DFT results

BiTeCl (bismuth tellurium chloride) in P63mc, no. 186, isolated sheet, 2 monolayers; PBE+D3(BJ); mean NN distance 2.970 Å; thickness d from the bottommost to the topmost atom 9.698 Å; mean interlayer spacing ⟨d⟩ 6.297 Å